First-principles data

SCAN run on Ni8BC3 [P422, no. 89] (remark: doubtful: it includes the strain energy of another functional's geometry) finished: energy of mixing ΔE_mix (reference states: Ni2B and Ni2C, both in space group I4/mcm) = 6.143 meV per atom